Simulation summary

We ran r2SCAN with HSE06 band edges on a Sc vacancy defect in Er3K4O8Sc in R-3m (in the growth that favours it most) and found that its defect formation energy at mid-gap is 0.81 eV.